DFT results

According to HSE06, interstitial As in zinc-blende GaAs in F-43m (charge 0, spin 1/2, about Cs symmetry, nucleus: As with 4 Ga at 2.42 to 2.46 Å, 4.03 Å from the atom with the most spin, mean of 2 alike) (remark: the isotropic part lacks core polarization; in a test radical the isotropic part was over 25% off the all-electron value) has an arsenic-75 hyperfine tensor eigenvalue with the smallest absolute value of 28.9 MHz, a ⁷⁵As hyperfine principal component A2 (ordered by magnitude) of 29.0 MHz and a ⁷⁵As hyperfine principal component Azz (largest in magnitude) of 39.7 MHz.